Computed values

Within PBEsol, trigonal TaGaN₂ [P3m1, #156] is found to have a θD from elastic constants of 391.7 K.
Os [P63/mmc] (at 6 GPa) was studied in PBEsol, where its θD from elastic constants equals 494.2 K. In the lab, Os (P63/mmc) at ambient pressure shows a Debye temperature of 500 K (low-temperature value).
Within PBEsol, trigonal TaNbGe [P3m1, #156] is found to have a θD from elastic constants of 243.6 K.
Within PBE, rhombohedral MgGeN₂ (magnesium germanium nitride) [R-3m, #166] is found to have a θD from elastic constants of 801.4 K.
VNbCP [R3m] was studied in PBEsol, where its θD from elastic constants equals 607.5 K.
hcp zirconium was studied in PBE, where its θD from elastic constants equals 267.6 K. Experiment gives Zr (P63/mmc) a Debye temperature of 289 K (hcp).
tetragonal AlBN₂ [P-4m2, #115] was studied in PBEsol, where its θD from elastic constants equals 1205 K.
trigonal ZrSiC₂ [P3m1, #156] was studied in PBEsol, where its θD from elastic constants equals 481.2 K.
rhombohedral AgAl₃ [R-3m, #166] was studied in PBEsol, where its θD from elastic constants equals 351.5 K.
cristobalite-like GeSe2 [I-42d] was studied in PBEsol, where its θD from elastic constants equals 169.2 K.
Within PBE, CaPd [Pm-3m] (on the lattice of CaCd) is found to have a θD from elastic constants of 172.1 K.
Within r²SCAN, cubic AlWMoNi [F-43m, #216] is found to have a θD from elastic constants of 367.2 K.